Computed values

amorphous SiO2 with 4.1 OH per nm², C atom (in a molecule with no bond to the surface; bonded to H, N and 2 C; one of 2 alike) of intact adsorbed SiH3(NiPr2), coverage 0.69 per nm² / HSE06 ΔSCF on r2SCAN+rVV10 geometries (remark: not checked against measurements; one small patch, and a learned potential made the glass; the surface is metastable, as it has a lower form; at best metastable, as a reacted form is lower) / core-level C 1s binding-energy shift (relative to C bonded to H, N and 2 C in gaseous SiH3(NiPr2)): 0.14 eV